Within rev-vdW-DF2, an ordered monolayer of the phosphonic acid C2H7O3P (R-PO(OH)2 → RPO3H* + ½ H2, R = ethyl) on bare Cu(100) (remark: not checked against measurements; a small difference, which magnifies errors; at one density or more, a proton has passed between the heads, so the equation gives their average form) is found to have a ΔE_rxn per additional molecule for a coverage change from 4.51 to 5.26 nm⁻² (exothermic if negative) of -1.6 eV. Within optB88-vdW on rev-vdW-DF2 geometries, an ordered monolayer of the carboxylic acid C12H22O2 (R-COOH → RCOO* + ½ H2, R = undec-10-enyl) on Pt(111) (clean surface) (remark: not checked against measurements; a small difference, which magnifies errors) is found to have a ΔE_rxn per additional molecule for a coverage change from 3.75 to 4.28 nm⁻² (exothermic if negative) of -1.9 eV and a ΔE_rxn per additional molecule for a coverage change from 4.28 to 5.00 nm⁻² (exothermic if negative) of -1.4 eV. Within r2SCAN+rVV10 on rev-vdW-DF2 geometries, an ordered monolayer of the alkene C12H7F17 (Ge-H* + R-CH=CH2 → Ge-CH2CH2R*, R = 1H,1H,2H,2H-perfluorodecyl) on H/Ge(111) (1 ML, on-top sites) (remark: not checked against measurements; a small difference, which magnifies errors) is found to have a ΔE_rxn per additional molecule for a coverage change from 2.41 to 2.89 nm⁻² (exothermic if negative) of -3.1 eV and a ΔE_rxn per additional molecule for a coverage change from 2.89 to 3.61 nm⁻² (exothermic if negative) of -2.2 eV. An ordered monolayer of the alkyne C10H18 (R-C≡CH → RCC* + ½ H2, R = octyl) on Rh(111) (clean surface) was studied in rev-vdW-DF2 (remark: not checked against measurements; a small difference, which magnifies errors), where its ΔE_rxn per additional molecule for a coverage change from 4.02 to 4.60 nm⁻² (exothermic if negative) equals -2.4 eV and its ΔE_rxn per additional molecule for a coverage change from 4.60 to 5.36 nm⁻² (exothermic if negative) equals -2.2 eV. Within BEEF-vdW on rev-vdW-DF2 geometries, an ordered monolayer of the carboxylic acid C7HF5O2 (R-COOH → RCOO* + H*, R = pentafluorophenyl, H* on a surface anion) on bare α-Al2O3(0001) (remark: not checked against measurements; a small difference, which magnifies errors; at one density or more, a surface atom has sunk, which raises the work function, and another form may be as low) is found to have a ΔE_rxn per additional molecule for a coverage change from 2.04 to 2.56 nm⁻² (exothermic if negative) of -1.3 eV. An ordered monolayer of the sulfonic acid C6H6O3S (R-SO3H → RSO3* + H*, R = phenyl, H* on a surface anion) on uncoated rutile-phase SnO2(110) was studied in rev-vdW-DF2 (remark: not checked against measurements; sensitive to the slab's thickness; a small difference, which magnifies errors; at one density or more, not every molecule is bonded to the surface), where its ΔE_rxn per additional molecule for a coverage change from 3.11 to 4.66 nm⁻² (exothermic if negative) equals -0.9 eV. Within optB88-vdW on rev-vdW-DF2 geometries, an ordered monolayer of the carboxylic acid C7HF5O2 (R-COOH → RCOO* + ½ H2, R = pentafluorophenyl) on bare Al(111) (remark: not checked against measurements; a thicker slab binds a little more weakly; a small difference, which magnifies errors) is found to have a ΔE_rxn per additional molecule for a coverage change from 2.90 to 3.63 nm⁻² (exothermic if negative) of -3.3 eV and a ΔE_rxn per additional molecule for a coverage change from 3.63 to 4.15 nm⁻² (exothermic if negative) of -3.1 eV. An ordered monolayer of the carboxylic acid C13H10O2 (R-COOH → RCOO* + ½ H2, R = biphenyl-4-yl) on Ir(111) (clean surface) was studied in r2SCAN+rVV10 on rev-vdW-DF2 geometries (remark: not checked against measurements; a thicker slab probably binds a little more strongly; a small difference, which magnifies errors), where its ΔE_rxn per additional molecule for a coverage change from 3.93 to 4.49 nm⁻² (exothermic if negative) equals -1.9 eV and its ΔE_rxn per additional molecule for a coverage change from 4.49 to 5.24 nm⁻² (exothermic if negative) equals -1.4 eV. An ordered monolayer of the thiol C7H8S (R-SH → RS* + H*, R = benzyl, H* on a surface anion) on bare m-ZrO2(-111) surface was studied in optB88-vdW on rev-vdW-DF2 geometries (remark: not checked against measurements; a small difference, which magnifies errors; at one density or more, protons moved, so the layer isn't quite the equation's product), where its ΔE_rxn per additional molecule for a coverage change from 2.25 to 4.51 nm⁻² (exothermic if negative) equals -1.3 eV. Within BEEF-vdW on rev-vdW-DF2 geometries, an ordered monolayer of the phosphonic acid C11H23O3P (R-PO(OH)2 → RPO3H* + ½ H2, R = undec-10-enyl) on pristine NiAl(110) (remark: not checked against measurements; a small difference, which magnifies errors) is found to have a ΔE_rxn per additional molecule for a coverage change from 3.46 to 4.33 nm⁻² (exothermic if negative) of -3.2 eV. Within r2SCAN+rVV10 on rev-vdW-DF2 geometries, an ordered monolayer of the phosphonic acid C11H23O3P (R-PO(OH)2 → RPO3H* + ½ H2, R = undec-10-enyl) on bare TiN(100) (remark: not checked against measurements; a small difference, which magnifies errors) is found to have a ΔE_rxn per additional molecule for a coverage change from 3.20 to 3.74 nm⁻² (exothermic if negative) of -4.9 eV and a ΔE_rxn per additional molecule for a coverage change from 3.74 to 4.48 nm⁻² (exothermic if negative) of -3.9 eV. Within BEEF-vdW on rev-vdW-DF2 geometries, an ordered monolayer of the aminosilane C10H17NSi (O-H* + R-SiMe2(NMe2) → O-SiMe2R* + HNMe2, R = phenyl) on hydroxylated wurtzite ZnO(0001), with 5.6 bridging OH per nm² (remark: not checked against measurements; the polar slab has an unscreened field; a small difference, which magnifies errors; at one density or more, includes a rearrangement of the surface) is found to have a ΔE_rxn per additional molecule for a coverage change from 2.22 to 2.77 nm⁻² (exothermic if negative) of -0.3 eV. Within r2SCAN+rVV10 on rev-vdW-DF2 geometries, an ordered monolayer of the amine C6H7N (R-NH2 → RNH2*, R = phenyl) on Ta(110) (clean surface) (remark: not checked against measurements; a small difference, which magnifies errors; at one density or more, not every molecule is bonded to the surface; at one density or more, a ring has leant over, and binds through its carbons) is found to have a ΔE_rxn per additional molecule for a coverage change from 3.72 to 4.35 nm⁻² (exothermic if negative) of -1.4 eV and a ΔE_rxn per additional molecule for a coverage change from 4.35 to 5.21 nm⁻² (exothermic if negative) of 4.4 eV. An ordered monolayer of the thiol C8H18S (R-SH → RS* + ½ H2, R = octyl) on pristine TiC(100) was studied in r2SCAN+rVV10 on rev-vdW-DF2 geometries (remark: not checked against measurements; a small difference, which magnifies errors), where its ΔE_rxn per additional molecule for a coverage change from 3.57 to 4.29 nm⁻² (exothermic if negative) equals -0.2 eV and its ΔE_rxn per additional molecule for a coverage change from 4.29 to 5.36 nm⁻² (exothermic if negative) equals -1.0 eV. An ordered monolayer of the sulfonic acid C6H6O3S (R-SO3H → RSO3* + ½ H2, R = phenyl) on Ni(111) (clean surface) was studied in rev-vdW-DF2 (remark: not checked against measurements; a small difference, which magnifies errors), where its ΔE_rxn per additional molecule for a coverage change from 3.21 to 3.85 nm⁻² (exothermic if negative) equals -1.2 eV and its ΔE_rxn per additional molecule for a coverage change from 3.85 to 4.81 nm⁻² (exothermic if negative) equals -1.2 eV. An ordered monolayer of the phosphonic acid C12H27O3P (R-PO(OH)2 → RPO3H* + ½ H2, R = dodecyl) on Co(0001) (clean surface) was studied in rev-vdW-DF2 (remark: not checked against measurements; a small difference, which magnifies errors), where its ΔE_rxn per additional molecule for a coverage change from 3.81 to 4.76 nm⁻² (exothermic if negative) equals -3.0 eV. An ordered monolayer of the carboxylic acid C13H23F3O2 (R-COOH → RCOO* + ½ H2, R = 12,12,12-trifluorododecyl) on bare Au(111) was studied in BEEF-vdW on rev-vdW-DF2 geometries (remark: not checked against measurements; without the herringbone reconstruction; a small difference, which magnifies errors), where its ΔE_rxn per additional molecule for a coverage change from 3.43 to 3.92 nm⁻² (exothermic if negative) equals 0.1 eV and its ΔE_rxn per additional molecule for a coverage change from 3.92 to 4.58 nm⁻² (exothermic if negative) equals -0.4 eV. Within BEEF-vdW on rev-vdW-DF2 geometries, an ordered monolayer of the thiol C12H10S (R-SH → RS* + H*, R = biphenyl-4-yl, H* on a surface anion) on bare rutile TiO2(110) (remark: not checked against measurements; sensitive to the slab's thickness; a small difference, which magnifies errors) is found to have a ΔE_rxn per additional molecule for a coverage change from 2.61 to 3.49 nm⁻² (exothermic if negative) of 0.0 eV. Within rev-vdW-DF2, an ordered monolayer of the thiol C18H38S (R-SH → RS* + H*, R = octadecyl, H* on a surface anion) on uncoated rutile-phase GeO2(110) (remark: not checked against measurements; sensitive to the slab's thickness; a small difference, which magnifies errors) is found to have a ΔE_rxn per additional molecule for a coverage change from 2.80 to 3.74 nm⁻² (exothermic if negative) of -2.1 eV. An ordered monolayer of the phosphonic acid C18H39O3P (R-PO(OH)2 → RPO3H* + ½ H2, R = octadecyl) on bare RuAl(110) was studied in optB88-vdW on rev-vdW-DF2 geometries (remark: not checked against measurements; r2SCAN+rVV10's magnetism here may be an artefact; a small difference, which magnifies errors), where its ΔE_rxn per additional molecule for a coverage change from 3.19 to 3.99 nm⁻² (exothermic if negative) equals -3.7 eV. Within r2SCAN+rVV10 on rev-vdW-DF2 geometries, an ordered monolayer of the sulfonic acid C6H6O3S (R-SO3H → RSO3* + H*, R = phenyl, H* on a surface anion) on bare β-Ga2O3(010) (remark: not checked against measurements; the uncoated surface has a lower, rebuilt form; a small difference, which magnifies errors) is found to have a ΔE_rxn per additional molecule for a coverage change from 1.46 to 2.91 nm⁻² (exothermic if negative) of -2.8 eV and a ΔE_rxn per additional molecule for a coverage change from 2.91 to 4.37 nm⁻² (exothermic if negative) of -2.5 eV. An ordered monolayer of the carboxylic acid C19H38O2 (R-COOH → RCOO* + H*, R = octadecyl, H* on a surface anion) on bare tetragonal SrTiO3(001), SrO-ended was studied in rev-vdW-DF2 (remark: not checked against measurements; a small difference, which magnifies errors), where its ΔE_rxn per additional molecule for a coverage change from 3.30 to 4.95 nm⁻² (exothermic if negative) equals -2.9 eV. Within r2SCAN+rVV10 on rev-vdW-DF2 geometries, an ordered monolayer of the sulfonic acid C12H26O3S (R-SO3H → RSO3* + H*, R = dodecyl, H* on a surface anion) on bare hexagonal La2O3(0001) (remark: not checked against measurements; a small difference, which magnifies errors; at one density or more, includes a rearrangement of the surface) is found to have a ΔE_rxn per additional molecule for a coverage change from 2.99 to 3.74 nm⁻² (exothermic if negative) of -4.8 eV and a ΔE_rxn per additional molecule for a coverage change from 3.74 to 4.99 nm⁻² (exothermic if negative) of -0.4 eV. Within optB88-vdW on rev-vdW-DF2 geometries, an ordered monolayer of the phosphonic acid C4H11O3P (R-PO(OH)2 → RPO3H* + H*, R = butyl, H* on a surface anion) on pristine RuO2(110) (remark: not checked against measurements; r2SCAN+rVV10's magnetism here may be an artefact; a small difference, which magnifies errors; at one density or more, not every molecule is bonded to the surface; at one density or more, a proton has passed between the heads, so the equation gives their average form; at one density or more, without spin, though the layer may be magnetic) is found to have a ΔE_rxn per additional molecule for a coverage change from 3.40 to 5.10 nm⁻² (exothermic if negative) of -1.7 eV. An ordered monolayer of C6H6O (R-OH → RO* + H*, R = phenyl, H* on a surface anion) on bare monoclinic WO3(001) was studied in BEEF-vdW on rev-vdW-DF2 geometries (remark: not checked against measurements; a small difference, which magnifies errors; at one density or more, protons moved, so the layer isn't quite the equation's product), where its ΔE_rxn per additional molecule for a coverage change from 1.84 to 3.69 nm⁻² (exothermic if negative) equals -0.9 eV. Within r2SCAN+rVV10 on rev-vdW-DF2 geometries, an ordered monolayer of the thiol C6H6S (R-SH → RS* + ½ H2, R = phenyl) on Ru(0001) (clean surface) (remark: not checked against measurements; a small difference, which magnifies errors; at one density or more, a ring has leant over, and binds through its carbons) is found to have a ΔE_rxn per additional molecule for a coverage change from 3.17 to 3.97 nm⁻² (exothermic if negative) of -2.0 eV and a ΔE_rxn per additional molecule for a coverage change from 3.97 to 4.54 nm⁻² (exothermic if negative) of -1.7 eV. An ordered monolayer of the carboxylic acid C3H6O2 (R-COOH → RCOO* + H*, R = ethyl, H* on a surface anion) on pristine AlN(10-10) was studied in optB88-vdW on rev-vdW-DF2 geometries (remark: not checked against measurements; a small difference, which magnifies errors), where its ΔE_rxn per additional molecule for a coverage change from 2.59 to 3.24 nm⁻² (exothermic if negative) equals -4.9 eV and its ΔE_rxn per additional molecule for a coverage change from 3.24 to 4.32 nm⁻² (exothermic if negative) equals -2.8 eV. Within BEEF-vdW on rev-vdW-DF2 geometries, an ordered monolayer of the carboxylic acid C12H24O2 (R-COOH → RCOO* + ½ H2, R = undecyl) on bare Ag(111) (remark: not checked against measurements; a small difference, which magnifies errors) is found to have a ΔE_rxn per additional molecule for a coverage change from 3.97 to 4.63 nm⁻² (exothermic if negative) of -1.4 eV and a ΔE_rxn per additional molecule for a coverage change from 4.63 to 5.56 nm⁻² (exothermic if negative) of 0.3 eV.